* non-crystalline In–Ga–Zn oxide with [In]:[Ga]:[Zn] = 1:4:1, O atom (bonded to 2 Ga and 1 Zn; to 3 Ga without the defect; 1.68 Å from the defect) at an O vacancy holding one H (charge -1; as H on metal; the missing O was bonded to 2 Ga; nearest metals Ga at 1.9 Å, Ga at 2.3 Å, Zn at 2.6 Å, Ga at 2.9 Å and Zn at 3.0 Å): LAK on r²SCAN geometries (remark: such values missed their lab check; a learned potential made the glass; metals trap two of the electrons, and in HSE06 such forms are almost never as stable as charge +1) quadrupole coupling C_Q of ¹⁷O 4.66 MHz
* interstitial oxygen near the interface between amorphous Al₂O₃ and the underlying amorphous InGaZn₄O₇, 0.7 Å into the amorphous Al2O3 from interface 1, bonded to 1 Al + 3 Zn at charge +1, bonded to 1 Al + 1 Ga + 1 Zn at charge -2: HISS (remark: one site in one model; the defect moves or rebonds away from this site; not converged with the cell's size; its depth differs with its charge; the same calculation in HSE06 missed its lab check) transition level above valence band of amorphous InGaZn4O7 (+1/0) 1.41 eV
* anatase TiO2 (space group I41/amd), F on O's site next to N on O's site, charge +1, spin 1/2, about Cs symmetry, nucleus: Ti with 4 O at 1.85 to 1.93 Å, 1 N at 2.00 Å and 1 F at 2.26 Å, 2.0 Å from the atom with the most spin: HSE06 (remark: this charge is never the stable one) principal ⁴⁷Ti hyperfine value (smallest in size) 4.60 MHz, principal ⁴⁷Ti hyperfine value (middle in size) 4.72 MHz, principal ⁴⁷Ti hyperfine value (largest in size) 5.42 MHz, core-polarization part of the isotropic ⁴⁷Ti hyperfine coupling -1.48 MHz
* gas-phase reaction Cu(C5Me5) → Cu + C5Me5: ωB97M-V//PBE0-D3(BJ) (remark: not checked against measurements; unsure, as CCSD(T) disagrees) Gibbs energy of reaction at 700 K and 1 bar 94 kJ/mol
* BAs (space group F-43m), under uniaxial tension along [210], all other stress components relaxed: r²SCAN (remark: this method missed its lab check) ideal tensile strength (first peak of the true stress) 35.7 GPa, ratio of the ideal strength to the Young's modulus 0.121
* SiH₂Cl₂* → SiHCl₂* + H* on Ni-precovered, Si-terminated NiSi₂(111) (15.6 Ni/nm²), periodic surface cell of 1.15 square nanometres: harmonic transition-state theory on rev-vdW-DF2 (remark: this method missed its lab check on clean surfaces' barriers) log10 of the backward rate constant in s⁻¹ (300 °C, per site at unit coverages) 13.1, log10 of the reaction probability per collision from the gas (300 °C) 0.0
* SiC (space group F-43m), compressive loading in the [111] direction, uniaxial stress state: r²SCAN true compressive stress (at 24% compressive strain) 136.7 GPa, true compressive stress (at 26% compressive strain) 135.3 GPa, true compressive stress (at 28% compressive strain) 115.3 GPa
* cyclo[C(CF₃)CHC(CF₃)OSiHO]* → cyclo[C(CF₃)CHC(CF₃)OSiO]* + H* on Cu(111): harmonic transition-state theory on optB88-vdW//rev-vdW-DF2 (remark: the same calculation in rev-vdW-DF2 missed its lab check on barriers) log10 of the forward rate constant in s⁻¹ (200 °C) 7.9, log10 of the forward rate constant in s⁻¹ (300 °C) 8.9, log10 of the forward rate constant in s⁻¹ (400 °C) 9.7, log10 of the backward rate constant in s⁻¹ (300 °C, per site at unit coverages) 11.2
* ordered In₀.₂₅Al₀.₇₅As (space group P-43m), H_As, chemically ordered alloy: DD-RSH-CAM distance from the H atom to its nearest neighbour, Al (charge -2) 1.59 Å, displacement of the H atom from the lattice site (charge -2) 1.12 Å
* reaction Ru(C2H5)Cp(CO)2* → Ru(CH3CH)Cp(CO)2* + H* on Ru(10-15) precovered with 11.8 H per nm², periodic surface cell of 1.69 square nanometres: RPBE//rev-vdW-DF2 (remark: the top lies below the separated reactants or products) energy of the transition state relative to the gas-phase reactant 0.62 eV
* BP (F-43m) with C on 1.56% of the B sites (6.7×10²⁰ cm⁻³), periodic array of neutral dopants, at the undoped r2SCAN lattice, no spin-orbit coupling: TASK on r²SCAN geometries (remark: the same calculation in HSE06 missed its lab check) computed change in the band gap on doping (between the host-like band edges) -0.074 eV
* reaction Si₂H₆* → 2 SiH₃* on Si-terminated tetragonal MoSi₂(112) precovered with 16.9 F per nm², periodic surface cell of 1.24 square nanometres: harmonic transition-state theory on r²SCAN+rVV10//rev-vdW-DF2 (remark: the same calculation in rev-vdW-DF2 missed its lab check on clean surfaces' barriers; the surface itself rearranges; the layer has a lower arrangement that the search missed; the layer rearranges into a higher form than its reference, and a lower one may exist; may include a further rebuilding of the surface; only an estimate, as no saddle converged) log10 of the forward rate constant in s⁻¹ (200 °C) -32.5, log10 of the forward rate constant in s⁻¹ (300 °C) -24.6, log10 of the forward rate constant in s⁻¹ (400 °C) -19.1